{"formula": "interstitial O in a-InGaZnO4 at a reduced density of 5.24 g/cm³", "case": "at a site where it rests at charge 0 as a peroxide ion, with O bonded to Zn at 1.96 Å, Zn at 2.10 Å, In at 2.23 Å, and O bonded to Zn at 2.01 Å, In at 2.32 Å", "xc": "HISS", "remark": "a learned potential made the glass; not checked against measurements, and a related check on crystals missed; a single hole may be bound too weakly; one site in one model", "effective correlation energy U_eff [eV]": -0.53}